Computed values

Task: estimate the LDA result for VSiGe [P3$_{2}$12, no. 153] (remark: doubtful: it includes the strain energy of another functional's geometry).
Answer: E$_{mix}$ (ref. VGe$_{2}$ and VSi$_{2}$, both P6222) 29.39 meV per atom